Simulation summary

With r²SCAN+rVV10, we obtain for the reaction AsH* → As* + H* (decomposition of an adsorbed fragment; the group's H moves to a surface Si atom that is two bonds from its site) bridging the two atoms of one dimer (Si and Si) on Si(001)-(2×1) with no spectator adsorbates around the reaction site (in-plane supercell area 2.36 nm²) (remark: this method missed its lab check on barriers; a spin crossing wasn't calculated; the path was followed in a higher electronic state) an activation barrier of 0.75 eV.
Calculations on the reaction Si-N + HF → Si-F + H-N of one molecule with one Si-N bond in Hf₂Si₂O₅N₂ in non-crystalline form (one reaction site chosen for its low-lying saddle point, scissile bond 1.69 Å, target Si with a first shell of 3 O and 1 N, leaving N with 1 Si and 3 Hf at 95°, 97° and 138° to the scissile bond) with r²SCAN+rVV10 (remark: this method missed its lab check on reaction energies; a learned potential made the glass; other bonds change too; the search is unsure in glasses with a metal; the molecule falls apart with no barrier; the attacked bond doesn't fully break) yield a reaction energy (from the free gas and the empty glass, negative if favourable) of -1.10 eV.
With r2SCAN, we obtain for interstitial Na in amorphous Si₃N₄ (total charge +1, EF halfway between the band edges, sample mean over cells with the metal at each cell's lowest-energy site) (remark: not checked against measurements; a learned potential made the glass; the guest binds to a flaw of the glass in some cells) a solution energy (against bulk Na) of -0.93 eV and a solution energy (against a free Na atom) of -2.00 eV.
Calculations on a freestanding (101)-oriented ZrO₂ thin film 8 cation layers thick, cut from the ferroelectric orthorhombic Pca2_1 phase (polar c axis, 1×2 supercell, 1 OH⁻ adsorbed on the positive surface and as many H⁺ on the negative surface per 74 Å² cell) with r²SCAN+rVV10 (remark: not checked against measurements) yield a spacing between cation layers 1 and 2 (counted from the polarization's positive face) of 1.537 Å, a spacing between cation layers 2 and 3 (counted from the polarization's positive face) of 1.957 Å, a spacing between cation layers 3 and 4 (counted from the polarization's positive face) of 1.824 Å, a spacing between cation layers 4 and 5 (counted from the polarization's positive face) of 1.839 Å, a spacing between cation layers 5 and 6 (counted from the polarization's positive face) of 1.828 Å and a spacing between cation layers 6 and 7 (counted from the polarization's positive face) of 1.937 Å.
With ωB97X-D3(BJ), we obtain for the reactant complex of the gas-phase reaction Ru(EtCp)(dmpd) + Si(OH)(NH2)3 → Ru(OSi(NH2)3)(EtCp) + Hdmpd (singlet; second reactant: a molecular model of a silanol on nitride; surface modeled: silicon nitride; Hdmpd: 2,4-dimethyl-1,3-pentadiene, dmpd: 2,4-dimethylpentadienyl) an entropy at 298 K and 1 bar relative to the separated reactants of -189.6 J/(mol K) and a total Hirshfeld charge on the first reactant's atoms of 0.05 e.
With r²SCAN+rVV10, we obtain for a short-circuited SrRuO₃/BaTiO₃/SrRuO₃ (001) capacitor with a tetragonal P4mm film and RuO₂-terminated electrodes (17 cation planes thick, ending in BaO, at -1% biaxial strain, cubic perovskite SrRuO3 strained to fit the film, abrupt single-domain model, at the interface that the polarization points away from) (remark: not checked against measurements) an areal density of contacts from the film's Ba to the electrode's Ru of 26.0 per nm², a shortest length of contacts from the film's Ba to the electrode's Ru of 3.44 Å, a mean length of contacts from the film's Ba to the electrode's Ru of 3.44 Å, an areal density of contacts from the film's Ba to the electrode's Sr of 6.5 per nm², a shortest length of contacts from the film's Ba to the electrode's Sr of 4.03 Å and a mean length of contacts from the film's Ba to the electrode's Sr of 4.03 Å.
With r²SCAN ΔSCF, we obtain for an O atom (neighbours Ga at 1.85 Å (which has 4 O), Ga at 1.86 Å (4 O), Ga at 1.93 Å (3 O); 3.13 Å from the defect) at an O vacancy (charge 0; the missing O was bonded to 3 Ga; nearest metals Ga at 1.4 Å, Ga at 1.6 Å, Ga at 2.3 Å, Ga at 3.4 Å and Zn at 3.4 Å) in amorphous Ga-Zn-O with Ga:Zn = 2:1 (remark: not checked against measurements; a learned potential made the glass) a core-level O 1s binding-energy shift (relative to its element's mean in the defect-free film) of 0.27 eV.
Calculations on a rhodium substitutional on hafnium in monoclinic hafnium oxide (overall spin moment 1 μB when the defect charge is -2, 0 μB when it is -3, metastable arrangement when it is -2) with HISS (remark: this method missed its lab check) yield a transition level above valence band (-2/-3) of 5.02 eV and a transition level below conduction band (-2/-3) of 1.55 eV.
With r²SCAN+rVV10, we obtain for a single adatom of C on a one-layer-thick WSe₂ sheet (remark: not checked against measurements; one such structure, met by chance) an adsorption energy from the free atom, once it has entered or rearranged the surface of -4.588 eV.
With PBE0-D3(BJ)/SMD//B3LYP-D4 with 12 explicit outer waters, we obtain for the complex formation equilibrium NH₂OH + [TiO(H₂O)₅]²⁺ ⇌ [Ti(NH₂O)(OH)(H₂O)₄]²⁺ + H₂O in aqueous medium (ligand, in any protonation state: hydroxylamine) (remark: not checked against measurements, and ωB97M-V/SMD's mean absolute error on binding constants is 1.8 log units) a log10 of the equilibrium constant at 25 °C of 6.7.
With ωB97M-V//r²SCAN+rVV10, we obtain for the reaction O-[C4H12NSi]* + Ru(dmpd)2 → O-Ru(dmpd)* + [C4H12NSi]dmpd (Ru(dmpd)2 = bis(2,4-dimethylpentadienyl)ruthenium) at a full inhibitor layer of bis(dimethylamino)dimethylsilane (bound by SiMe2(NMe2)2 + H* → SiC4H12N* + C2H7N; 0.7 per nm²) on methylated amorphous SiO₂ with 2.8 Si-CH₃/nm² and 1.4 OH/nm² (model of SiOCH) (in-plane cell area 1.45 nm²) (remark: not checked against measurements; from a constrained structure, not a true saddle; one patch of a glass that a learned potential made; the slab may have a lower form) a transition-state energy (relative to the separated reactants) of 4.22 eV and an activation barrier (from the adsorbed state) of 5.06 eV.
Calculations on the Ga_Si defect 2.5 Å beneath the Ni/Si-terminated (111) surface of NiSi (lattice parameters b < a < c) with BEEF-vdW on rescaled rev-vdW-DF2 geometries (remark: the same calculation in rev-vdW-DF2 missed its lab check on pure metals) yield a substitution energy (Ga taken from gaseous GaH3 minus 3/2 H2, Si returned to solid Si) of -1.02 eV and a segregation energy (from the like site 4.9 Å deep, negative if this site is favored) of 0.09 eV.
With r²SCAN+rVV10, we obtain for TiO₂ (structure type α-PbO₂) with Sn-for-Ti substitution at a level of 5 Sn per 8 f.u. (space group P1, single quasi-random configuration, relaxed stress-free cell) (remark: not checked against measurements; the α-PbO2-type cell's phonons weren't tested) a mean bond length of Sn of 2.052 Å, an effective coordination number of Sn of 5.9, a mean bond length of Ti of 1.954 Å and an effective coordination number of Ti of 5.5.
Calculations on reacted AlEt3 (split into C4H10Al (on Co) and C2H5 (on Co)) on clean Co(0001) surface (coverage 1.19 × 10¹⁴ cm⁻²) with r²SCAN on r²SCAN+rVV10 geometries (remark: other products may be lower) yield a work function with the adsorbate of 3.99 eV.
With HSE06 (relaxed in HSE06), we obtain for O-site N in amorphous In-Zn mixed oxide ([In]:[Zn] = 2:1) (O site with original O–In bond lengths of 2.05, 2.10, 2.20 and 2.34 Å, EF at the CBM, referenced to ½N₂ and ½O₂) (remark: a learned potential made the glass; not checked against measurements, and a related check on crystals missed; one site in one model) a formation energy (charge +1) of 4.70 eV, a formation energy (charge 0) of 5.15 eV and a formation energy (charge -1) of 5.21 eV.
Calculations on the reaction Ir(cod)* → Ir* + cod* on Ir(211) (cod: 1,5-cyclooctadiene) with RPBE//rev-vdW-DF2 (remark: this method puts whole depositions too far uphill) yield a reaction energy (each species adsorbed separately) of 0.26 eV.
Calculations on the reaction Mo(cht)(CO)3 → Mo(cht)(CO)2* + CO (Mo(cht)(CO)3 = tricarbonyl(cycloheptatriene)molybdenum) on OH-covered Cu₂O(100) (5.6 bridging OH per nm²), a model for native Cu oxide (in-plane cell area 1.43 nm²) with r²SCAN+rVV10 (remark: not checked against measurements) yield a reaction energy (from the separated reactants to the adsorbed products) of -0.32 eV, a reaction energy (from the separated reactants to the separated products) of 0.26 eV and a desorption energy of the gaseous product of 0.58 eV.
Calculations on an isolated pair of neutral He and Re atoms (lowest electronic state found, relative to the separate atoms) with scalar-relativistic ωB97M-V (remark: not checked against measurements; lacks spin-orbit coupling, which matters here) yield an interaction energy (0.6 Å apart) of 143.2 eV, an interaction energy (0.7 Å apart) of 84.63 eV, an interaction energy (0.8 Å apart) of 51.87 eV, an interaction energy (0.9 Å apart) of 32.49 eV, an interaction energy (1 Å apart) of 20.67 eV and an interaction energy (1.1 Å apart) of 13.23 eV.
With CCSD(T)//PBE0-D3(BJ), we obtain for the gas-phase reaction SiCl3(OtBu) → SiCl3(OH) + Me2C=CH2 (remark: not checked against measurements) a reaction enthalpy at 298 K of 64.3 kJ/mol.
Calculations on the reaction AlCl2* + F* + SiCl4(g) → AlCl3* + SiFCl3(g) at a top Al atom (originally bonded to 2 O and 2 F) on amorphous Al2O3 with 7.2 F per nm² (1.11 nm² cell) with r²SCAN+rVV10 (remark: not checked against measurements; a state may be metastable; one patch of a glass that a learned potential made; the surface is metastable, as it has a lower form) yield a reaction energy of the ligand's uptake of 0.68 eV.
Calculations on a silver substitutional on tin in rutile tin dioxide (P4₂/mnm) (ground-state structure at each charge state q) with DD-r²SCAN (remark: the supercell may bias an open shell's anisotropy; not checked against measurements) yield a slope of the formation energy with tensile biaxial strain in the (001) plane (charge -1, Fermi level at the valence band top) of -56 meV/% and a slope of the formation energy with tensile strain under uniaxial stress along [100] (charge -1, Fermi level at the valence band top) of -11 meV/%.
With RPBE, we obtain for a single W adatom on Mo(110) with In in a quarter of its top layer (remark: the same calculation in r2SCAN+rVV10 missed its lab check on metal adatoms; the added element's arrangement is assumed) an adsorption energy from the free atom (negative if bound) of -5.781 eV.
Calculations on an In atom (bonded to 5 O; 3.18 Å from the defect) at an O vacancy (charge 0; the missing O was bonded to 3 In; nearest metals In at 1.8 Å, In at 1.8 Å, In at 3.0 Å, In at 3.2 Å and In at 3.5 Å) in non-crystalline In–Ga–Zn oxide with [In]:[Ga]:[Zn] = 10:1:1 with HSE06 on r²SCAN geometries (remark: such values missed their lab check, which had only other elements; a learned potential made the glass) yield a quadrupole coupling C_Q of ¹¹⁵In of 184 MHz.
With ωB97M-V/SMD//B3LYP-D4 with 12 explicit outer waters, we obtain for aqueous-phase [TiO(C₂H₂O₄)(H₂O)₄]2+ (octahedral, singlet, ligand bound by 1 carboxyl O, protonated at carboxyl O ×2; ligand, in any protonation state: oxalate) (remark: a structure keeps a stray imaginary mode) a total intrinsic atomic orbital charge on the outer waters of 0.88 e.